Computed values

Calculations on K<sub>6</sub>O<sub>2</sub>S (space group P-31m) (at 3 gigapascals) with hybrid DFT (HSE06) yield a volume of 26.9 Å³/atom.
Calculations on ZnNiH3 (space group Pm-3m) with PET-OMat-S (machine-learned potential) yield a volume of 7.3 Å³/atom.
With DFT (r2SCAN), we obtain for HgSnS2 (space group R-3m) a volume of 22.6 Å³/atom.
Calculations on Hg4SSeTe2 (space group P-42m) with Stillinger-Weber (force field) yield a volume of 30.0 Å³/atom.
With DFT (r2SCAN), we obtain for HfAuAl (space group Amm2) a volume of 18.0 Å³/atom.
Calculations on Hf<sub>2</sub>Mo (space group I4/mmm) with PET-OMat-S (machine-learned potential) yield a volume of 20.0 Å³/atom.
With DFT (r2SCAN), we obtain for InAl<sub>3</sub>As<sub>2</sub>Sb<sub>2</sub> (space group R3m) a volume of 27.5 Å³/atom.
With DFT (PBEsol), we obtain for TaAu (space group P4/nmm) (+2.4% uniaxial strain along [100]) a volume of 17.3 Å³/atom.